Crystal, Case, Theory, Remark, Transition level above valence band of 4H-SiC (+2/+1) [eV], Transition level above valence band of 4H-SiC (+1/0) [eV]
Si on C's site near the interface of nitrided SiO2 on 4H-SiC(11-20), "2.1 Å into the 4H-SiC from interface 2, at a site bonded to 4 Si", HISS, one site in one model; the same calculation in HSE06 missed its lab check, 0.25, 0.49